{"formula": "SrPb3GeSe5", "sg": "R3m", "xc": "r2SCAN+rVV10", "ΔEf [eV/atom]": -0.88}
{"formula": "PS", "sg": "C2/m", "xc": "HSE06+D3", "ΔEf [eV/atom]": -0.09, "experiment": "P4S4 (phase not stated): formation enthalpy = -170.5 kJ/mol (298 K)"}
{"formula": "beryllium niobium oxide (Be2Nb2O5)", "sg": "R3m", "case": "temperature: 300, grain: 20", "xc": "Boltzmann equation in PET-MAD, on a structure that the potential relaxed and DFT didn't", "mean LTC at 300 K (phonon Boltzmann equation, machine-learned force field) [W m⁻¹ K⁻¹]": 34.75, "directionally averaged lattice thermal conductivity κL of the isotopically pure crystal at 300 K from the phonon BTE with an ML potential [W m⁻¹ K⁻¹]": 35.35, "average phonon linewidth as a percentage of frequency at 300 K from a BTE calculation with a machine learning potential (MLP) [%]": 1.5, "relative weight of the Wigner coherence term in κ_lat at 300 K (BTE with an ML interatomic potential) [%]": 1, "MLIP-BTE ratio of four-phonon to total scattering for heat-conducting modes at T = 300 K [%]": 13, "Λ at κ_cum/κL = 0.5 (MLP-based phonon BTE, 300 K) [nm]": 32.5}
{"formula": "TaNbO4Br2", "sg": "Pm", "xc": "HSE06+D3", "atomic volume [A^3/atom]": 16.7}
{"formula": "cadmium beryllium telluride (CdBeTe2)", "sg": "I-42d", "xc": "vdW-DF3-opt2", "atomic volume [A^3/atom]": 27.9}
{"formula": "cesium selenide (Cs2Se)", "sg": "Pnma", "xc": "r²SCAN", "atomic volume [A^3/atom]": 44.8}
{"formula": "magnesium zinc arsenide (Mg2ZnAs2)", "sg": "I-42d", "xc": "r2SCAN+rVV10", "crystallographic density Dx [g/cm³]": 3.92, "formation energy ΔEcp relative to the most competing phases [meV atom⁻¹]": 41, "atomization energy per atom [eV/atom]": 2.85}
{"formula": "barium gold fluoride (Ba3Au2F4)", "sg": "I4/mmm", "xc": "the Bethe-Salpeter equation (on r2SCAN's bands)", "S1 exciton binding energy (BSE) [eV]": 0.391, "energy offset ΔE of the lowest optically bright exciton from the lowest singlet state [meV]": 0.000, "energy difference ΔE between the first non-dark singlet state and the lowest singlet state [meV]": 0.000, "first bright exciton's total oscillator strength [per nm³]": 3.38, "lowest bright exciton oscillator strength for optimally polarised light [per nm³]": 5.1, "energy of the lowest singlet exciton relative to the lowest triplet [meV]": 236.4}
{"formula": "potassium silver chloride (KAgCl2)", "sg": "Pmn21", "xc": "r2SCAN+rVV10", "crystallographic density Dx [g/cm³]": 3.60, "atomization energy per atom [eV/atom]": 3.13}
{"formula": "Zr4V3O9(PO4)3(P2O7)", "sg": "P-1", "xc": "r²SCAN", "ΔEf [eV/atom]": -2.87}
{"formula": "RbLa2CuTeS3", "sg": "Cmcm", "case": "element: Rb", "xc": "PBEsol, harmonic", "PBEsol rms displacement of Rb along one axis at 298 K [angstrom]": 0.162}
{"formula": "technetium tin arsenide (Tc3SnAs6)", "sg": "Cmce", "xc": "r2SCAN+rVV10", "minimum optical phonon frequency at q = 0 [cm⁻¹]": 78, "highest Γ-point phonon frequency including LO–TO splitting [cm⁻¹]": 328}